Crystal	Symmetry	Case	Theory	Heat of solution of V on Y's site [eV]	Heat of solution of V on Y's site at saturation [eV]	Change of volume by one atom of V on Y's site [Å³]	Binding energy of V on Y's site with a vacancy [eV]
B2 YRh	Pm-3m	dilute V solute	r2SCAN	0.74	1.05	-11.9	0.07